DFT results

Crystal  Case  Theory  Remark  Molar sublimation entropy Δ_subS_m(298 K, 1 bar) [J/(mol K)]
solid Fe(C6H6O)(CO)3 (C6H6O has SMILES C=c1ccoc1=C)  molecular crystal, SG P2/c, 4 f.u./primitive cell  rev-vdW-DF2  this method missed its lab check on differences between like compounds; probably too high, as the crystal has no thermal expansion or disorder  203